EuWB4 in Cmmm
functional: r²SCAN
largest atomic moment: 6.39 μB
magnetisation: 1.08 T
size of the spin polarisation at Fermi level: 72 %
lead of parallel spins over the best other order: 17 meV per magnetic atom

Li8V9O12(AsO4)7 in P1
functional: r²SCAN+U
remark: the magnetic order is undecided
largest atomic moment: 0.74 μB
magnetisation: 0.13 T